DFT results

With HSE06, we obtain for In₈Ge₂Sb₄SeS [Amm2, No. 38] (remark: doubtful: it includes the strain energy of another functional's geometry) an In₄GeSb₂Se–In₄GeSb₂S mixing energy (I4̄2m endmembers as reference) of 0.883 meV atom⁻¹.